{"formula": "reaction Cu(P(CH3)3)(acac)(g) + 3 Al(CH3)3(g) → CuAl2(s) + Al(acac)(CH3)2(g) + P(CH3)3(g) + 7/3 CH3CCH(g) + 35/6 H2(g)", "case": "acac: acetylacetonate", "xc": "optB88-vdW//rev-vdW-DF2", "remark": "this method missed its lab check, putting depositions too far uphill", "ΔE_rxn (electronic) [eV]": 3.98, "ΔG at 200 °C with each gas at 1 bar [eV]": 0.03, "ΔG at 300 °C with each gas at 1 bar [eV]": -0.59, "ΔG at 400 °C with each gas at 1 bar [eV]": -1.22}
{"formula": "planar-constrained hexagonal h-GaN with 8.33% of the cations replaced by La", "case": "on a wurtzite-phase (0001) template at 0% epitaxial strain, single quasirandom Ga44La4N48 supercell", "xc": "HSE06 on r2SCAN+rVV10 geometries", "remark": "not checked against measurements", "energy above the wurtzite film [meV per formula unit]": 500.3}
{"formula": "Cr in place of Al at the 180° domain wall on (11-20) in wurtzite AlN", "case": "the armchair inversion boundary, charge 0, one defect per 107 Å² of wall", "xc": "HSE06 on r2SCAN+rVV10 geometries", "remark": "not checked against measurements", "defect-to-DW binding energy (positive means attraction) [eV]": 0.217, "magnitude of the energy change of the defect from one domain to the other [eV]": 0.002}
{"formula": "the gas-phase ion-pair formation e⁻ + MoCl(CO)3 → Mo(CO)3⁺ + Cl⁻ + e⁻", "xc": "ωB97M-V//ωB97X-D3(BJ)", "remark": "not checked against measurements", "thermodynamic energy threshold E_thr at 0 K [eV]": 7.90}
{"formula": "2H-AlN", "case": "interstitial Ag (Ag_i), most stable configuration on the diffusion path", "xc": "HSE", "remark": "not checked against measurements", "minimum eigenvalue of the elastic dipole tensor P(q = +1), electron chemical potential at the VBM (positive for a defect that expands the host) [eV]": 17.0, "intermediate principal component of the defect elastic dipole in charge state +1, Fermi energy at the valence-band maximum, positive for a defect that expands the host [eV]": 18.3, "elastic dipole tensor, max. principal value (q = +1, E_F at VBM, > 0 for expansion) [eV]": 31.6}
{"formula": "CH3I* on Al-terminated RuAl(100)", "xc": "r2SCAN+rVV10//rev-vdW-DF2", "remark": "the same calculation in rev-vdW-DF2 missed its lab check on binding energies", "harmonic ΔG_ads at 200 °C, 10 Pa [eV]": 0.56, "harmonic ΔG_ads at 300 °C, 10 Pa [eV]": 0.77, "harmonic ΔG_ads at 400 °C, 10 Pa [eV]": 0.98}
{"formula": "Dy2O3", "sg": "Ia-3", "case": "F on O's site", "xc": "HSE", "remark": "a further charge may be stable; this method missed its lab check", "maximum stable charge state [e]": 1, "lower limit of the stable charge states [e]": 0.00}
{"formula": "t-HfO2:Cr (P42/nmc) with 6.25% Cr on the cation sublattice and 1.56% charge-compensating V_O on the O sublattice", "case": "no applied stress, one SQS realization with cell contents Hf30Cr2O63", "xc": "r2SCAN+rVV10", "remark": "the tetragonal cell is distorted, and is tetragonal only on average", "mean q_B(Cr) [e]": 1.86, "mean q_B(Hf) [e]": 2.73, "mean q_B(O) [e]": -1.36}
{"formula": "B segregated at the Σ3 (112)[1-10] symmetric tilt grain boundary in fcc Ir", "case": "one solute per 0.72 nm² of boundary area", "xc": "RPBE", "remark": "the same calculation in r2SCAN missed its lab check", "E_seg at the most stable segregation site, relative to an interstitial site in bulk Ir (negative if bound) [eV]": -1.45}
{"formula": "O impurity at the bcc-Mo Σ13(431)[-111] STGB", "case": "most energetically favourable site, 1 impurity atom per 1.01 nm²", "xc": "r²SCAN", "nearest Mo neighbour distance from the O solute [Å]": 2.06, "atoms-in-molecules (AIM) charge of the O solute atom [e]": -1.24, "Voronoi volume of the O solute [Å^3]": 11.7}
{"formula": "Al3Sc", "sg": "#221", "case": "slip by 1/2[1-10] on the (111) plane, slip between atomic layers 2.38 Å apart, 2% in-plane biaxial compression", "xc": "LDA on r2SCAN geometries", "remark": "not checked against measurements", "unstable SFE with out-of-plane relaxation only [mJ/m²]": 1036, "γ-surface energy at the full slip vector, atoms relaxed only perpendicular to the slip plane [mJ/m²]": 617}
{"formula": "c-BP", "case": "interstitial W (W_i)", "xc": "HSE", "remark": "a lower state may be missing; this method missed its lab check on levels", "zero-phonon line for electron capture in charge state +1 [eV]": 1.21}